Calculated properties

DFT (LDA) run on MoWFe2Pt4 (P4/mmm), 2 + 2 superlattice (remark: doubtful) finished: magnetocrystalline anisotropy (positive for an easy axis) = 0.161 meV/atom, magnetocrystalline anisotropy per volume (positive for an easy axis) = 1.859 MJ/m³
DFT (LDA) run on Mg₂Cd₂CoCu₃ (P4mm, No. 99), (1+1) SL finished: magnetocrystalline anisotropy (positive for an easy axis) = 0.008 meV/atom, magnetocrystalline anisotropy per volume (positive for an easy axis) = 0.091 MJ/m³, orbital moment of the most magnetic element = 0.086 μB, Poisson's ratio (Hill average) = 0.350, longitudinal speed of sound in a polycrystal = 4.530 km/s, transverse speed of sound in a polycrystal = 2.175 km/s